Computed values

[rev-vdW-DF2] interstitial H beneath the TiN(100) surface, H coverage 9.8 atoms/nm² (7 per cell), most weakly bound atom at its most stable site 2.15–4.3 Å below the surface, the rest staying adsorbed: lowest of three vibrational eigenfrequencies with only the H atom free to move = 1233 cm^-1, vibrational wavenumber of H in the frozen host (intermediate mode of three) = 1279 cm^-1, H local vibrational mode (LVM) frequency, highest of three, host frozen = 1383 cm^-1
[TASK] interstitial H near the interface of HfO2/SiO2 on Si(110), interface 1 (upper (110) face of Si, against SiO2), 3.4 Å deep in Si, 2 bonded Si neighbours when charged +1, 1 when charged -1 (remark: one site in one model; its depth differs with its charge; the same calculation in HSE06 missed its lab check): +1/-1 CTL with respect to the VBM of Si = 0.70 eV
[r2SCAN+rVV10] CF2 on unpassivated, bare Re(0001), coverage 0.95 per nm², reacted: split into CF (on Re) and F (on Re), 1 C-F bond opened (remark: this method missed its lab check; other products may be lower): reactive adsorption energy E_ads vs. gas-phase adsorbate (more negative = stronger binding) = -4.30 eV
[harmonic transition-state theory on r2SCAN+rVV10//rev-vdW-DF2] the reaction SiI3* → SiI2* + I* on Si/Ti-terminated Ti5Si3(0001) (remark: the same calculation in rev-vdW-DF2 missed its lab check on barriers; run without spin, with rev-vdW-DF2's change with spin added; the program warned about an electronic state; the barrier may be far too high, as the path may not begin at the reactant's lowest pose; no saddle, as the path falls straight to the products; further bonds break past the saddle): log10 of the rate constant of the forward reaction in s⁻¹ at 200 °C = 7.9, log10 of the rate constant of the forward reaction in s⁻¹ at 300 °C = 8.8, log10 of the rate constant of the forward reaction in s⁻¹ at 400 °C = 9.5, log₁₀(k_−1/s⁻¹), reverse step, per site with θ = 1 for each reacting adsorbate, T = 300 °C = -4.4
[r2SCAN on HSE06 geometries] α-Al2O3 (R-3c, rhombohedral), Mo interstitial, charge +2, spin 1, about S6 symmetry, nucleus: Al with 6 O at 1.82 to 2.00 Å, 3.71 Å from the atom with the most spin, mean of 6 alike (remark: the isotropic part lacks core polarization): ²⁷Al isotropic hyperfine coupling constant = 3.66 MHz, axial part b of the aluminum-27 hyperfine interaction (A∥ = A_iso + 2b) = 0.58 MHz
[r2SCAN+rVV10] β-Si3N4(0001) with NH2 and NH coverages of 6.0 and 6.0 nm⁻², band of the rock of NH2 bonded to Si (mixed with the Si-N stretch of NH2 bonded to Si; motion of the slab's own bonds; the lower in wavenumber of 2 such; one mode per cell) at the reacting site after the step N-H* + HfBr4 → N-HfBr3* + HBr, 1.5 nm² per periodic cell (remark: not checked against measurements; the product may have lower forms; less sure, as it couples to atoms that were held): infrared intensity I⊥ (per cell, field perpendicular to the surface plane) = 7.4 km/mol
[harmonic transition-state theory on rev-vdW-DF2] Al(N(CH3)2)(Cp)* → Al(N(CH3)2)* + (Cp)* at the Al-terminated NiAl(100) surface (remark: this method missed its lab check on barriers; the saddle is mainly another motion than the bond's breaking): log₁₀(k_−1/s⁻¹), reverse step, per site with θ = 1 for each reacting adsorbate, T = 300 °C = 0.8
[PBEsol on rescaled r2SCAN geometries] Al (Fm-3m, cubic), Si-F complex (substitutional Si and off-center substitutional F on two Al sites), 3.34 Å pair in a 108-site cell, parent sites 4.88 Å apart, 2 host atoms common to both first shells, F–Al coordination number 3 (remark: the same calculation in r2SCAN missed its lab check on indium's pairs in Cu and Ag; may include binding to the vacancy beside F): pair binding energy (positive when binding is favorable) = -0.003 eV
[HSE06 on r2SCAN+rVV10 geometries] 2H-MoSe2 (P63/mmc) with Sb on 6.25% of the Se sites (2.0×10²¹ cm⁻³), bulk layered crystal, periodic array of neutral dopants, at the undoped r2SCAN+rVV10 lattice, no spin-orbit coupling (remark: not checked against measurements; unreliable, as the coarse k-mesh may polarize the carriers falsely): difference in valence band edge energy between spin channels (minority minus majority) = 0.032 eV, conduction band edge spin splitting (minority minus majority) = 0.066 eV
[rev-vdW-DF2] otherwise hydrogen-covered silicon (110) face, band of the Ge-H stretch of GeH bonded to Ge and two Si (one mode per cell) at the reacting site before the step Br* + H* → HBr(g) (at two bonded surface atoms (Ge-Br and Ge-H)), 1.3 nm² per periodic cell (remark: not checked against measurements): infrared intensity I⊥ (per cell, field perpendicular to the surface plane) = 10 km/mol
[RPBE//r2SCAN+rVV10] fluorinated monoclinic ZrO2(-111), with 18.0 F per nm², reaction Zr(OH)2* + 2 F* → Zr vacancy + ZrF2(OH)2(g) at a top Zr atom (originally bonded to 6 F; already out on the surface, 6.4 Å from its lattice site), in a rebuilt form of the surface, 1.33 nm² cell (remark: not checked against measurements; a state may be metastable; includes a rearrangement of the surface; the surface has many rebuilt forms, and lower ones may exist; the surface is metastable, as it has a lower form): etch product desorption energy = -0.45 eV
[r2SCAN+rVV10] bixbyite Y2O3(111) hydroxylated to 3.1 bridging OH groups per nm², band of the rock of CH3 bonded to Si (the 3rd highest in wavenumber of 3 such; one mode per cell) at the reacting site after the step O-H* + SiMe3(NMe2) → O-SiMe3* + HNMe2, 1.9 nm² per periodic cell (remark: such values missed their lab check in r2SCAN+rVV10; the product may have lower forms): harmonic frequency = 662 cm^-1, ω_harm (D in place of H) = 497 cm^-1